We ran HSE06-D3(BJ)//r²SCAN+rVV10 on the reaction SbH3(g) → SbH2* + H* (dissociative adsorption) at the two atoms of one dimer (bare Si and bare Si) on otherwise H-covered Si(001) with a (2×1) reconstruction (surface supercell of 2.36 nm²) (remark: not checked against measurements) and found that its pre-reaction adsorption energy, negative when bound is -1.00 eV and its ΔE_rxn from the separated reactants to the product is -2.91 eV.
We ran RPBE//r²SCAN+rVV10 on the etch step (*NH)2(*O)SiF + H2O(g) → (*NH)2SiF(OH) + *OH (H2O breaking the Si-O back bond; NH in place of two of the site's O neighbours) on OH-terminated SiO2(101) (α-cristobalite, single silanols, 4.9 OH nm⁻²) (in-plane cell area of 1.63 nm²) (remark: not checked against measurements) and found that its initial-state adsorption energy Ead (negative for binding) is -0.35 eV, its reaction energy ΔEr (product relative to isolated reactants) is 0.57 eV and its net energy change from non-interacting reactants to product at the preferred site among those tested is 0.44 eV.